First-principles data

amorphous InGaZnO4 (cooled at 270 K/ps), H atom (neighbours Zn at 1.66 Å (which has 3 O), Zn at 1.76 Å (3 O); nearest O at 2.79 and 2.80 Å) at an O vacancy holding one H (charge +1; as H on metal; the missing O was bonded to 1 In and 3 Zn; nearest metals Zn at 1.9 Å, Zn at 1.9 Å, Zn at 2.3 Å, In at 2.4 Å and Ga at 3.6 Å); LAK on r2SCAN geometries (remark: such values missed their lab check, which had only other elements; a learned potential made the glass); ²H NMR quadrupolar coupling parameter C_Q: 0.055 MHz; η (EFG): 0.60